Calculated properties

With RPBE ΔSCF on r²SCAN+rVV10 geometries, we obtain for a C atom (bonded to 3 H and C; one of 3 alike) of gaseous pivalic acid (tBuCOOH) (isolated molecule) a C 1s BE (vs. E$_{vac}$, one-point calibration to experiment) of 290.63 eV and a C 1s core-level shift with respect to C bound to 4 H atoms in gaseous CH$_{4}$ of -0.21 eV.
Calculations on tris(dimethylamino)(methyl)silane adsorbed on bare W(110) (1.13 nm² cell) with optB88-vdW//r²SCAN+rVV10 (remark: not checked against measurements) yield an energy change on adsorption of the intact molecule (negative if bound) of -1.55 eV.
With r²SCAN+SOC, we obtain for caesium graphite (CsC$_{8}$) in P6/mmm (r2SCAN structure) a product of bulk resistivity and electron mean free path for current along a, with constant mean free path of 15.4 ×10⁻¹⁶ Ω m², a ρ₀λ product along c (constant mean free path approximation) of 177 ×10⁻¹⁶ Ω m² and a resistivity-mean free path product ρλ in the constant-λ approximation (from the orientationally averaged conductivity) of 22.1 ×10⁻¹⁶ Ω m².
Calculations on a short-circuited Pt(111)/wurtzite ZnO(0001)/Pt(111) capacitor (8 cation planes thick, fcc Pt strained to fit the film, abrupt single-domain model) with r²SCAN+rVV10 (remark: not checked against measurements; carriers spilled into the film in r2SCAN+rVV10, so barriers and fields reflect a pinned band edge, not the interface) yield a P$_{z}$(film center)/P$_{z}$(bulk) of 102 %.
Calculations on a C atom (in C2H4; bonded to 2 H and C, and to Si of the surface; one of 2 alike) of reacted C2H4 (inserted into a surface Si-Si bond) on Si(100)-(2×1), with one OH and one H on each dimer, and every OH on the same side of the row (coverage 0.85 per nm²) with HSE06 ΔSCF on r²SCAN+rVV10 geometries (remark: not checked against measurements; other products may be lower) yield a C 1s BE shift (reference: C attached to C and 2 H in C$_{2}$H$_{4}$ vapor) of -2.23 eV.
With r2SCAN, we obtain for glide on (11$\bar{2}$2) with slip vector 1/3[$\bar{1}$$\bar{1}$23] in scandium (Sc) in P6$_{3}$/mmc a magnitude of the slip vector of 6.176 angstrom.
Calculations on Hf$_{0.5}$Zr$_{0.5}$O$_{2}$:(In,Ta) in the polar Pca2₁ phase, on 12.5% and 12.5% of cation sites respectively (stress-free, one quasi-random Hf12Zr12In4Ta4O64 cell, single domain, axis 1 the long one and 3 along the polarization as counted from fluorite) with PBEsol (remark: not checked against measurements) yield an elastic modulus C44 of 82 GPa, an elastic modulus C55 of 78 GPa and an elastic modulus C66 of 116 GPa.
With r²SCAN+rVV10, we obtain for a shorted capacitor of tetragonal (P4mm) PbZr0.5Ti0.5O3 (001) between Ag(001) electrodes (17 cation planes thick, ending in (Zr,Ti)O2, ordered alloy, fcc Ag strained to fit the film, abrupt single-domain model, planes counted from the interface that the polarization points away from) (remark: not checked against measurements) a Fermi-level density of states of cation layer 13 of 6.7e-05 per eV per cation, a Fermi-level density of states of cation layer 14 of 4.2e-05 per eV per cation, a Fermi-level density of states of cation layer 15 of 0.0028 per eV per cation, a Fermi-level density of states of cation layer 16 of 0.0083 per eV per cation and a Fermi-level density of states of cation layer 17 of 0.18 per eV per cation.
With r²SCAN+rVV10, we obtain for the etch step (*O)2Si(OH)2 + HCl(g) → (*O)SiCl(OH)2 + *OH (HCl breaking the Si-O back bond) on amorphous SiO$_{2}$ surface bearing 4.1 OH per square nanometre (at a site where one Si atom starts bonded to O at 1.60, O at 1.63, O at 1.64, O at 1.64 Å, 1.45 nm² cell) (remark: one patch of a glass that a learned potential made; one site of one small amorphous model; the surface is metastable, as it has a lower form) a q$_{Bader}$(O, reacting atom) at the TS of -1.49 e, a q$_{Bader}$(Si, reacting atom) at the TS of 3.25 e, a q$_{Bader}$(Cl, reacting atom) at the TS of -0.75 e and a q$_{Bader}$(H, reacting atom) at the TS of 0.64 e.
Calculations on TiNBr$_{3}$* + H* -> TiNBr$_{2}$* + HBr* on N/Ti-terminated TiN (100) with harmonic transition-state theory on rev-vdW-DF2 (remark: this method missed its lab check on barriers; freeing the products takes more than this barrier; only an estimate, as no saddle converged; a reactant or product has no intact minimum) yield a 200 °C forward rate constant per site at unit coverages, log10(k/s⁻¹) of -1.0, a 300 °C forward rate constant per site at unit coverages, log10(k/s⁻¹) of 1.5 and a 400 °C forward rate constant per site at unit coverages, log10(k/s⁻¹) of 3.3.
With HSE06 on r²SCAN geometries, we obtain for an O atom (bonded to 1 Ga and 3 Zn at 1.84 to 2.10 Å) in non-crystalline Ga-Zn oxide of metal composition Ga:Zn = 1:2 (defect-free, quenched sample 1) (remark: such values missed their lab check; a learned potential made the glass) an oxygen-17 quadrupolar coupling C_Q of -2.16 MHz.
With PBEsol (partly with r²SCAN force constants) + T-matrix and Boltzmann transport, we obtain for phosphorus-site tin in 3C-gallium monophosphide (charge -1, no free-carrier scattering, 1e20 defects/cm³) (remark: the same calculation in r2SCAN missed its lab check on dopants that give free carriers; the defect's scattering is probably a little low) a mean phonon relaxation rate due to defect scattering at 0.5 THz of 0.025 ns⁻¹, a mean phonon relaxation rate due to defect scattering at 1 THz of 0.60 ns⁻¹, a mean phonon relaxation rate due to defect scattering at 1.5 THz of 9.2 ns⁻¹, a mean phonon relaxation rate due to defect scattering at 2 THz of 150 ns⁻¹ and a mean phonon relaxation rate due to defect scattering at 3 THz of 63 ns⁻¹.
Calculations on the gas-phase dissociation GaCpMe → GaCp + CH3 with ωB97M-V//ωB97X-D3(BJ) (remark: not checked against measurements) yield a bond dissociation energy (BDE) at 0 K of 0.24 eV.
With PBE0-D3(BJ), we obtain for the gas-phase reaction Rh(EtCp)(cod) → Rh(cod) + EtCp (cod: 1,5-cyclooctadiene) (remark: not checked against measurements) an enthalpy of reaction at 298 K of 377.4 kJ mol⁻¹ and a ΔS$_{reaction}$ (T = 298 K, P = 1 bar) of 219 J/(mol K).
Calculations on the gas-phase reaction AlH2I → AlH2 + I with a collision-limit estimate on CCSD(T)//PBE0-D3(BJ) (remark: not checked against measurements) yield a log10 of an upper bound on the high-pressure rate constant in s⁻¹ at 200 °C of -22.6, a log10 of an upper bound on the high-pressure rate constant in s⁻¹ at 300 °C of -15.9 and a log10 of an upper bound on the high-pressure rate constant in s⁻¹ at 400 °C of -11.1.
Calculations on an In atom (bonded to 6 O; 3.60 Å from the defect) at interstitial H (charge -1; as a hydroxyl; nearest metals In at 2.5 Å, In at 2.7 Å, In at 2.7 Å, In at 2.7 Å and In at 2.8 Å) in non-crystalline In-Ga oxide of metal composition In:Ga = 3:1 with r2SCAN (remark: such values missed their lab check, which had only other elements; a learned potential made the glass; it may ionize in a larger cell; metals trap two of the electrons, and in HSE06 such forms are almost never as stable as charge +1) yield a C_Q (e²qQ/h) of ¹¹⁵In of -182 MHz and an electric-field-gradient (EFG) asymmetry η of 0.87.